PBEsol gives Pd2PtAl6 [P-3m1] (compare: elements) a band gap in PBEsol of 0.00 eV.